Calculated properties

| Formula | Space group | Case | Functional | Specific surface energy [J/m^2] |
|---|---|---|---|---|
| hexagonal Ni2ZrGa | P6_3/mmc | (10-10) facet, spin polarization neglected | DFT (r2SCAN) | 2.2 |